Simulation summary

Within HSEsol, Na2PaTaO6 (P21/c, No. 14) is found to have a computed bandgap of 5.14 eV. Within HSE06, AlO(OH) (Cmc21) is found to have a computed bandgap of 7.34 eV.